DFT results

monoclinic HfO<sub>2</sub> (space group P2<sub>1</sub>/c, #14), point defect Cu<sub>Hf</sub>, overall spin moment 1 μB when the defect charge is -2, 0 μB when it is -3
functional: r2SCAN meta-GGA
ΔQ (-2/-3): 2.64 amu^½ Å
largest atomic displacement between the -2 and -3 charge states: 0.27 Å